First-principles data

DFT-PBEsol predicts that a (001)-oriented slab of MgScNi (approximately 8 Å thick, indexed in the unit cell of the ordered structure) has a lattice parameter a of 3.331 angstrom, a lattice parameter b of 17.43 angstrom, an average distance from each atom to its closest neighbor of 2.540 angstrom and a height difference Δz between the highest and lowest atoms of 5.839 angstrom.
DFT-r2SCAN gives LaMo₂Si₂C [P4/mmm] a lattice parameter a of 4.236 angstrom and a c-axis length of 5.480 angstrom.
DFT-r2SCAN gives Cd₆S₅Se [P2/m] a lattice parameter a of 6.729 angstrom, a lattice parameter b of 3.885 angstrom and a c-axis length of 9.515 angstrom.
DFT-r2SCAN gives Ti₂SiAs₃ [P4̄m2] a lattice parameter a of 3.520 angstrom and a c-axis length of 7.815 angstrom.
DFT-r2SCAN gives Bi at the Te position (BiTe) in Cd₂Zn₂Se₃Te [C2] (sublattice concentration 1/4) a lattice parameter a of 13.40 angstrom, a lattice parameter b of 6.007 angstrom, a c-axis length of 5.999 angstrom, an average of the 4 shortest interatomic distances from the doping site of 2.760 angstrom and a change in cell volume per atom of 0.508 %.
DFT-r2SCAN gives Pt at the Pd position (PtPd) (site 1 of 4) in Ca₂Pd₉Bi [P4/mmm] (sublattice concentration 1/18) a lattice parameter a of 4.097 angstrom, a c-axis length of 12.27 angstrom, an average of the 12 shortest interatomic distances from the doping site of 2.874 angstrom and a change in cell volume per atom of 0.144 %.
DFT-r2SCAN gives SrMg₂Rh [Cmcm] a lattice parameter a of 4.338 angstrom, a lattice parameter b of 11.23 angstrom and a c-axis length of 8.037 angstrom.
DFT-r2SCAN gives B₅N₄As [Imm2] a lattice parameter a of 2.728 angstrom, a lattice parameter b of 13.81 angstrom and a c-axis length of 3.842 angstrom.
DFT-r2SCAN predicts that Ta at the Ti position (TaTi) in Ti₆Ir₇Al₁₆ [Fm3̄m] (sublattice concentration 1/6) has a lattice parameter a of 12.08 angstrom, an average of the 16 shortest interatomic distances from the doping site of 3.012 angstrom and a change in cell volume per atom of -0.029 %.
r2SCAN+D3(BJ) gives PtTa₂S₆ [C2/m] a lattice parameter a of 11.87 angstrom, a lattice parameter b of 3.273 angstrom and a c-axis length of 9.950 angstrom.
DFT-r2SCAN predicts that Nb at the Ti position (NbTi) (site 2 of 3) in HfTi₃O₈ [Cm] (sublattice concentration 1/9) has a lattice parameter a of 10.57 angstrom, a lattice parameter b of 3.862 angstrom, a c-axis length of 7.692 angstrom, an average of the 6 shortest interatomic distances from the doping site of 1.994 angstrom and a change in cell volume per atom of 1.081 %.
DFT-r2SCAN predicts that Cr₄Ni [Fmmm] has a lattice parameter a of 2.877 angstrom, a lattice parameter b of 3.895 angstrom, a c-axis length of 19.86 angstrom, a mass per unit volume of 7.958 g/cc, an average distance from each atom to its closest neighbor of 2.421 angstrom and a shortest interatomic distance of 2.421 angstrom.
DFT-r2SCAN predicts that Au at the Zn position (AuZn) in Rh₄NiZnIn₂ [P4/mmm] (sublattice concentration 1/4) has a lattice parameter a of 4.385 angstrom, a c-axis length of 6.191 angstrom, an average of the 8 shortest interatomic distances from the doping site of 2.755 angstrom and a change in cell volume per atom of 1.090 %.
DFT-r2SCAN gives Bi at the Sb position (BiSb) in Mg₂InSbN₄ [Pmn2₁] (sublattice concentration 1/4) a lattice parameter a of 6.864 angstrom, a lattice parameter b of 5.963 angstrom, a c-axis length of 5.510 angstrom, an average of the 4 shortest interatomic distances from the doping site of 2.113 angstrom and a change in cell volume per atom of 1.246 %.
DFT-r2SCAN gives Mg₄PtSn [R3̄m] a lattice parameter a of 4.591 angstrom and a c-axis length of 22.65 angstrom.
DFT-r2SCAN predicts that Zn at the Al position (ZnAl) (site 2 of 2) in defect chalcopyrite HgAl₂S₄ (sublattice concentration 1/16) has a lattice parameter a of 5.568 angstrom, a c-axis length of 10.29 angstrom, an average of the 4 shortest interatomic distances from the doping site of 2.312 angstrom and a change in cell volume per atom of 0.098 %.